Calculated properties

Within ωB97M-V//ωB97X-D3(BJ), the gas-phase dissociative electron attachment e⁻ + In(OMe)3 → In(OMe)2 + OCH3⁻ (remark: not checked against measurements) is found to have a thermochemical reaction threshold ΔE(0 K) of 1.33 eV.
Within B2GP-PLYP-D3(BJ)//ωB97X-D3(BJ), the gas-phase ion-pair formation e⁻ + SiHMe(OEt) → SiMe(OEt)⁺ + H⁻ + e⁻ (remark: not checked against measurements) is found to have a thermochemical reaction threshold ΔE(0 K) of 9.45 eV.
the gas-phase dissociative ionization e⁻ + Si(NMe2)2(NEtMe) → Si(NMe2)2 + NEtMe⁺ (rearranged) + 2 e⁻ was studied in B2GP-PLYP-D3(BJ)//ωB97X-D3(BJ) (remark: not checked against measurements), where its thermochemical reaction threshold ΔE(0 K) equals 7.17 eV.
the gas-phase dissociative ionization e⁻ + P(SH)2 → P(SH)⁺ + SH + 2 e⁻ was studied in r2SCAN-D4//ωB97X-D3(BJ) (remark: not checked against measurements), where its thermochemical reaction threshold ΔE(0 K) equals 11.11 eV.
the gas-phase EI fragmentation pathway SiH(NH2) + e⁻ → Si(NH2) + H⁺ + 2e⁻ was studied in CCSD(T)//ωB97X-D3(BJ) (remark: not checked against measurements), where its thermochemical reaction threshold ΔE(0 K) equals 16.80 eV.
the gas-phase dissociative ionization e⁻ + PbBr → Pb + Br⁺ + 2 e⁻ was studied in PBE0-D3(BJ)//ωB97X-D3(BJ) (remark: not checked against measurements; an atom's spin-orbit lowering may be too small), where its thermochemical reaction threshold ΔE(0 K) equals 14.63 eV.
the gas-phase dissociative ionization e⁻ + SiH3CH2SiH2Me → SiH3CHSiH2CH3 + H⁺ + 2 e⁻ (parent molecule: 1,3-disilabutane) was studied in CCSD(T)//ωB97X-D3(BJ) (remark: not checked against measurements), where its thermochemical reaction threshold ΔE(0 K) equals 17.80 eV.
Within r2SCAN-D4//ωB97X-D3(BJ), WO2⁻ formation by electron attachment to gas-phase WO2H with loss of a neutral hydrogen atom (remark: not checked against measurements) is found to have a thermochemical reaction threshold ΔE(0 K) of 1.24 eV.
Within CCSD(T)//ωB97X-D3(BJ), the gas-phase DEA channel RhCl2(NH2) + e⁻ → RhCl2 + NH2⁻ (remark: not checked against measurements; some of this molecule's thresholds have a large triples correction; a ground state's spin is unsure) is found to have a thermochemical reaction threshold ΔE(0 K) of 1.60 eV.
the gas-phase dissociative electron attachment e⁻ + Hf(MeCp)Me(OMe) → Hf(MeCp)(OMe) + CH3⁻ was studied in PBE0-D3(BJ)//ωB97X-D3(BJ) (remark: not checked against measurements), where its thermochemical reaction threshold ΔE(0 K) equals 3.18 eV.
the gas-phase dissociative ionization e⁻ + GaMe3(PMe3) → GaMe3⁺ + PMe3 + 2 e⁻ was studied in r2SCAN-D4//ωB97X-D3(BJ) (remark: not checked against measurements), where its thermochemical reaction threshold ΔE(0 K) equals 9.17 eV.
Within CCSD(T)//ωB97X-D3(BJ), the gas-phase EI fragmentation pathway SiF2ClBr + e⁻ → SiF2Cl + Br⁺ + 2e⁻ (remark: not checked against measurements) is found to have a thermochemical reaction threshold ΔE(0 K) of 15.82 eV.
Within ωB97M-V//ωB97X-D3(BJ), the gas-phase dissociative electron attachment e⁻ + MoO2Cl(OiPr) → MoOCl(OiPr) + O⁻ (remark: not checked against measurements) is found to have a thermochemical reaction threshold ΔE(0 K) of 4.59 eV.
Within B2GP-PLYP-D3(BJ)//ωB97X-D3(BJ), the gas-phase dissociative electron attachment e⁻ + SbH(NHMe)2 → SbH(NHMe)⁻ + NHMe (remark: not checked against measurements) is found to have a thermochemical reaction threshold ΔE(0 K) of 1.41 eV.
Within r2SCAN-D4//ωB97X-D3(BJ), the gas-phase EI fragmentation pathway InI3 + e⁻ → InI2 + I⁺ + 2e⁻ (remark: not checked against measurements) is found to have a thermochemical reaction threshold ΔE(0 K) of 12.87 eV.
the gas-phase dissociative electron attachment e⁻ + Sb(NH2) → Sb⁻ + NH2 was studied in r2SCAN-D4//ωB97X-D3(BJ) (remark: not checked against measurements; a ground state's spin is unsure), where its thermochemical reaction threshold ΔE(0 K) equals 1.22 eV.